{"formula": "(100)-oriented Ca₂PtO₄ surface", "sg": "#55", "case": "5.7 Å thick layer", "xc": "DFT (r2SCAN)", "electron affinity χ [eV]": 3.47}
{"formula": "CdSn2Te3", "sg": "I4/mmm", "case": "(100) surface, 4.4 Å film", "xc": "DFT (PBEsol)", "electron affinity χ [eV]": 4.11}
{"formula": "(001)-oriented beta-OsP₄ surface", "case": "11.7 Å thick layer", "xc": "DFT (r2SCAN)", "electron affinity χ [eV]": 4.76}
{"formula": "(010)-oriented SnS surface", "sg": "#19", "case": "8.9 Å thick layer", "xc": "DFT (r2SCAN)", "electron affinity χ [eV]": 3.61, "experiment": "SnS (Pnma): electron affinity = 3.65 eV (single crystal, 300 K, XPS and IPES)"}
{"formula": "AuInTe₂", "case": "neutral Au vacancy (V_{Au}) in a sheet, calculated in a cell of 32 atoms", "xc": "hybrid DFT (HSE06)", "electron affinity χ [eV]": 4.55}
{"formula": "(112̄0)-oriented RbScS₂ surface", "sg": "#166", "case": "7.6 Å thick layer", "xc": "r2SCAN+D3(BJ)-ATM", "electron affinity χ [eV]": 2.19}
{"formula": "(100)-oriented AuAsO₄ surface", "sg": "#82", "case": "12.1 Å thick layer", "xc": "hybrid DFT (HSE06)", "electron affinity χ [eV]": 5.68}
{"formula": "(111)-oriented UN₂ surface", "sg": "#225", "case": "9.0 Å thick layer", "xc": "mTASK", "electron affinity χ [eV]": 3.85}
{"formula": "CuGa2AsSe2", "sg": "Cmc21", "case": "(010) surface, 10.3 Å film", "xc": "DFT (r2SCAN)", "electron affinity χ [eV]": 3.91}
{"formula": "(100)-oriented ordered In₀.₂Al₀.₈As₀.₆Sb₀.₄ surface", "sg": "#5", "case": "14.1 Å thick layer", "xc": "MVS", "electron affinity χ [eV]": 4.54}
{"formula": "PdN₂O₆", "case": "neutral N vacancy (V_{N}) in a sheet, calculated in a cell of 36 atoms", "xc": "PBEsol+SOC", "remark": "doubtful", "electron affinity χ [eV]": 5.85}
{"formula": "Ga5P3As2", "sg": "Imm2", "case": "(100) surface, 7.8 Å film", "xc": "rSCAN", "electron affinity χ [eV]": 4.07}
{"formula": "NbTeSeI₂", "sg": "#12", "case": "two-dimensional crystal, thickness 1 layer", "xc": "rev-vdW-DF2", "electron affinity χ [eV]": 4.02}
{"formula": "(100)-oriented SrGeOSe₂ surface", "sg": "#19", "case": "9.3 Å thick layer", "xc": "DFT (PBEsol)", "electron affinity χ [eV]": 3.65}
{"formula": "MgPb2SSe2", "sg": "P3m1", "case": "(11-20) surface, 4.1 Å film", "xc": "hybrid DFT (HSE06)", "electron affinity χ [eV]": 2.71}
{"formula": "(110)-oriented ordered Ba₀.₂₅Ca₀.₇₅Se surface", "sg": "#123", "case": "12.2 Å thick layer", "xc": "EV93", "electron affinity χ [eV]": 1.64}